According to evGW0 from r²SCAN, Ca2Hf7O16 (R-3) has a lowest direct quasiparticle bandgap at the evGW₀ level of 6.81 eV.